Task: estimate the HSE06 on r2SCAN geometries result for an ordered alloy with N substituting for 1 of 8 P atoms in InP (F-43m) (F-43m In8P7N cell, zero net charge, (111)[11-2] shear deformation with all other strains free to relax) (remark: not checked against measurements; earlier instabilities weren't tested).
Answer: ideal shear strength (estimated at r2SCAN's peak strain) 4.68 GPa

Q: What does DFT-PBEsol give for CoAl (Pm-3m) (under (001)[100] shear, all other stress components relaxed) (remark: the same calculation in r2SCAN missed its lab check)?
A: The ideal shear strength (first peak of the true stress) is 28.0 GPa.